DFT results

r²SCAN gives a Ta_Si center in zirconium(IV) silicate (space group I4₁/amd, #141) a tantalum Bader net charge at a total defect charge of +1 of 2.85 e, a tantalum Bader net charge at a total defect charge of 0 of 2.45 e, a tantalum Bader net charge at a total defect charge of -2 of 1.99 e and a tantalum Bader net charge at a total defect charge of -3 of 1.78 e.